| Compound | Space group | Functional | Result |
|---|---|---|---|
| triclinic CoSb₂F₁₂ | P-1 | r²SCAN+U+rVV10 | minimum Sb–F interatomic distance 1.85 Å; minimum Co–F interatomic distance 2.04 Å |
| orthorhombic Cr₂C | Pbcn | r²SCAN | electric field gradient (EFG) V_zz at chromium nuclei -3.58 ×10²¹ V/m²; Cr quadrupolar asymmetry parameter η_Q 0.82; magnitude of e²qQ/h at the Cr site 13.0 MHz; highest Cr NQR frequency 7.19 MHz; electric field gradient (EFG) V_zz at carbon nuclei 0.22 ×10²¹ V/m²; C quadrupolar asymmetry parameter η_Q 0.88 |
| AgHgF3 | R3c | r²SCAN | average partial charge on silver by Bader partitioning 0.81 e; average partial charge on mercury by Bader partitioning 1.28 e; average partial charge on fluorine by Bader partitioning -0.70 e |
| C4H4IN3 | Cmce | r²SCAN+rVV10 | energy above hull (E_hull) 257 meV/atom; E_coh 4.67 eV atom⁻¹; theoretical density 2.57 g cm⁻³; heat of formation with spin-orbit effects included 0.001 eV atom⁻¹ |
| Ba3Au4Zn7 | C2/m | r²SCAN | bare intraband plasma frequency ħω_p 3.51 eV; lowest of the three principal unscreened plasma energies 2.46 eV; lowest plasmon excitation energy 8.32 eV; plasmonic FOM (−Re ε/Im ε) at 633 nm 0.48; solar-weighted absorptance of an optically thick sample 36 %; luminous transmittance of a 10 nm thick film 29 % |
| Ba6Ga2Sn | Immm | r²SCAN | V/N 44.0 Å³/atom |
| Zn3V2O8 | C2/c | r²SCAN | conduction-band density-of-states effective mass 4.1 mₑ; CB effective density of states at 300 K 2.1e+20 per cm³; energy distance from the lowest conduction band to the next 0.03 eV; hole effective mass 4.6 mₑ; m_dh* 4.8 mₑ; N_v at 300 K 2.6e+20 per cm³ |
| hexagonal YTe | P-6m2 | r²SCAN+rVV10 | ω_p 2.46 eV; rms band velocity at the Fermi level 4.87 ×10⁵ m/s; interconnect figure of merit ρλ 41.0 ×10⁻¹⁶ Ω m²; smallest principal plasma frequency 2.36 eV; Drude plasma energy (maximum over directions) 2.64 eV; resistivity scaling figure of merit ρλ for the best axis 35.1 ×10⁻¹⁶ Ω m² |
| ekanite (Ca₂ThSi₈O₂₀) | - | r²SCAN | 6d orbital population per Th atom (occupied states) 1.3; centroid of the occupied Th 6d PDOS (E_VBM = 0) -2.94 eV; 5f orbital population per Th atom (occupied states) 0.6; centroid of the occupied Th 5f PDOS (E_VBM = 0) -1.70 eV; 3p orbital population per Si atom (occupied states) 0.9; centroid of the occupied Si 3p PDOS (E_VBM = 0) -4.63 eV |
| tetragonal CoNi₂Pt | I-4m2 | r²SCAN | 3d orbital population per Co atom (occupied states) 7.7; E_F-referenced center of mass of the occupied Co 3d partial DOS -2.69 eV; 3d orbital population per Ni atom (occupied states) 8.8; E_F-referenced center of mass of the occupied Ni 3d partial DOS -2.19 eV; 5d orbital population per Pt atom (occupied states) 9.0; E_F-referenced center of mass of the occupied Pt 5d partial DOS -4.10 eV |
| ThCmO4 | I41/amd | r²SCAN | energy above hull (E_hull) 22 meV/atom; E_coh 7.10 eV atom⁻¹; theoretical density 10.81 g cm⁻³; total magnetization 0.00 μB per formula unit; heat of formation with spin-orbit effects included -3.613 eV atom⁻¹ |
| Na4VO4(OH) | Pnma | r²SCAN | electric field gradient (EFG) V_zz at vanadium nuclei 1.94 ×10²¹ V/m²; V quadrupolar asymmetry parameter η_Q 0.17; magnitude of e²qQ/h at the V site 2.44 MHz; highest V NQR frequency 0.521 MHz; electric field gradient (EFG) V_zz at hydrogen nuclei 4.58 ×10²¹ V/m²; H quadrupolar asymmetry parameter η_Q 0.00 |
| rhombohedral PdSiF₆ | R-3 | r²SCAN | opposite-spin valence band edge below the VBM 0.07 eV; fully spin-polarised energy range at the bottom of the conduction band 3.36 eV |
| MgPd8Cu2 | C2/m | r²SCAN | real dielectric function ε_1(633 nm) -11; imaginary part of the relative permittivity at 633 nm 19 |
| rhombohedral LiAl₂SbO₆ | R3 | r²SCAN shifted to the HSE06 gap | index of refraction at 589 nm for light polarized perpendicular to the c-axis 1.83; index of refraction for c-polarized light (589 nm) 1.80 |
| MgRuAs | P-62m | r²SCAN | magnitude of e²qQ/h at the Ru site 81.5 MHz; highest Ru NQR frequency 23.3 MHz |